Simulation summary

Within r2SCAN-D4/SMD//B3LYP-D4, the cleavage of the Si–N bond of the silicon nitride cluster model Si(NHSiH₃)F₂-NHSiH₃ by HF in aqueous solution (3 further explicit waters, etchant at 1 mol/L, associative path) (remark: this method missed its lab check) is found to have a G_rel of the 3rd TS (Si-O bond-forming step, T = 25 °C, zero at separated reactants) of 9.9 kJ mol⁻¹ and a Gibbs free energy of the third intermediate (adduct) relative to the separated reactants at 25 °C of -7.2 kJ mol⁻¹.
the aqueous cleavage of the Si-N bond of Si(NH2)2(OH)-NHSiH3 (a cluster model of silicon nitride) by HF2⁻ (4 further explicit waters, etchant at 1 mol/L, associative path) was studied in LC-ωPBE-D3(BJ)/SMD//B3LYP-D4 (remark: this method missed its lab check; in ωB97M-V/SMD it lies below a neighboring minimum, so is no barrier from that side), where its G_rel of the 3rd TS (H transfer, T = 25 °C, zero at separated reactants) equals 24.9 kJ mol⁻¹ and its relative Gibbs energy of TS4 (Si-N bond breaking, 25 °C, separated reactants set to zero) equals 15.9 kJ mol⁻¹.
aqueous Zr–N bond cleavage by H₂O₂ (O–O bond intact) in the ZrF₃-NHZr(OH)₃ cluster model of an oxidized zirconium nitride surface (3 further explicit waters, etchant at 1 mol/L, a path on which the metal first binds the new group) was studied in PBE0-D3(BJ)/SMD//B3LYP-D4 (remark: this method missed its lab check; includes the metal's uptake of water; the metal may hold too few waters; forms with a further bridge, which can be much lower, were left out), where its TS3 free energy vs. free reactants (H transfer with Zr-N bond rupture, 25 °C) equals -104.3 kJ mol⁻¹.
aqueous H₂O₂/H₃O⁺ oxidation of the In-As bond in the InAs model cluster In(OH)₂(H₂O)-AsH₂ (3 further explicit waters, etchant at 1 mol/L, its parts already together, multistep oxidation) was studied in r2SCAN-D4/SMD//B3LYP-D4 (remark: this method missed its lab check; the vibrations don't confirm a saddle; includes the metal's uptake of water; the metal may hold too few waters), where its free energy at 25 °C of the third activated complex (cleavage of the In-As bond) with the separated reactants taken as zero equals -303.2 kJ mol⁻¹.
Within ωB97M-V/SMD//B3LYP-D4, the aqueous cleavage of the Si-O bond of the silicon oxynitride cluster model Si(NH₂)(OH)₂-OSiH₃ by OH⁻ with N(CH₃)₄⁺ (3 further explicit waters, etchant at 1 mol/L, its parts already together, associative path) (remark: this method missed its lab check; in ωB97M-V/SMD it lies below a neighboring minimum, so is no barrier from that side) is found to have a G_rel of the 3rd TS (H transfer, T = 25 °C, zero at separated reactants) of -8.4 kJ mol⁻¹.
Ge–O bond cleavage in Ge(OH)₃-OSiH₃, a cluster model of oxidized SiGe, via acidic hydrolysis with H₃O⁺ in aqueous solution (4 further explicit waters, etchant at 1 mol/L, associative path) was studied in LC-ωPBE-D3(BJ)/SMD//B3LYP-D4 (remark: this method missed its lab check; in ωB97M-V/SMD it lies below a neighboring minimum, so is no barrier from that side; probably too high, as the hydronium must stay beside the bond), where its G_rel of the 3rd TS (H transfer, T = 25 °C, zero at separated reactants) equals 53.2 kJ mol⁻¹ and its relative Gibbs energy of TS4 (Ge-O bond breaking, 25 °C, separated reactants set to zero) equals 57.9 kJ mol⁻¹.
Within ωB97M-V/SMD//B3LYP-D4, aqueous-phase Si–O bond breaking by HF in the Si(OH)₃-OC(O)CH₃ cluster modelling deposited SiO₂ (3 further explicit waters, etchant at 1 mol/L, associative path) (remark: this method missed its lab check; in ωB97M-V/SMD it lies below a neighboring minimum, so is no barrier from that side) is found to have a TS3 free energy vs. free reactants (H transfer with Si-O bond rupture, 25 °C) of 9.5 kJ mol⁻¹.
Within LC-ωPBE-D3(BJ)/SMD//B3LYP-D4, aqueous Ge-O scission with HF as the etching species (Ge(OGeH₃)₂(OH)-OGeH₃ cluster for GeO₂) (3 further explicit waters, etchant at 1 mol/L, associative path) (remark: this method missed its lab check) is found to have a free energy at 25 °C of the third activated complex (cleavage of the Ge-O bond) with the separated reactants taken as zero of 34.0 kJ mol⁻¹ and a Gibbs energy ΔG of the post-reactive complex relative to the reactants at infinite separation (25 °C) of 25.6 kJ mol⁻¹.
the Si–H hydrolysis step for Si(SiH₃)₂(OH)-H in water, facilitated by NH₃ (silicon cluster model) (3 further explicit waters, etchant at 1 mol/L, associative path) was studied in r2SCAN-D4/SMD//B3LYP-D4 (remark: this method missed its lab check; in ωB97M-V/SMD it lies below a neighboring minimum, so is no barrier from that side), where its G_rel of the 3rd TS (H transfer, T = 25 °C, zero at separated reactants) equals 40.3 kJ mol⁻¹.
Within ωB97M-V/SMD//B3LYP-D4, aqueous Ti–N bond cleavage by H₂O₂ (O–O bond intact) in the Ti(OH)₃-NH₂ cluster model of an oxidized titanium nitride surface (3 further explicit waters, etchant at 1 mol/L, a path on which the metal first binds the new group) (remark: this method missed its lab check; in ωB97M-V/SMD it lies below a neighboring minimum, so is no barrier from that side; includes the metal's uptake of water; the metal may hold too few waters) is found to have a G_rel of the 3rd TS (H transfer, T = 25 °C, zero at separated reactants) of -14.2 kJ mol⁻¹.
HF₂⁻ attack on a Ge(OGeH₃)₂(OH)-OGeH₃ cluster representing GeO₂ with Ge–O bond rupture in aqueous medium (3 further explicit waters, etchant at 1 mol/L, associative path) was studied in r2SCAN-D4/SMD//B3LYP-D4 (remark: this method missed its lab check; no saddle was found, so a constrained structure stands in for it), where its free energy at 25 °C of the third activated complex (cleavage of the Ge-O bond) with the separated reactants taken as zero equals 25.4 kJ mol⁻¹.
the rupture of the Si–N linkage of Si(OH)F₂-NHSiH₃, a molecular model of silicon nitride, by HF together with H₃PO₄ in aqueous medium (3 further explicit waters, etchant at 1 mol/L, its parts already together, associative path) was studied in ωB97M-V/SMD//B3LYP-D4 (remark: this method missed its lab check; no saddle was found, so a constrained structure stands in for it), where its free energy at 25 °C of the third activated complex (cleavage of the Si-N bond) with the separated reactants taken as zero equals -6.6 kJ mol⁻¹.
the aqueous cleavage of the Si-Ge bond of Si(GeH3)(OH)2-GeH3 (a cluster model of SiGe) by HF (2 further explicit waters, etchant at 1 mol/L, associative path) was studied in ωB97M-V/SMD//B3LYP-D4 (remark: this method missed its lab check; in ωB97M-V/SMD it lies below a neighboring minimum, so is no barrier from that side), where its Gibbs free energy change at 25 °C from the separated reactants to the third transition state (2 H transfers) equals 49.2 kJ mol⁻¹.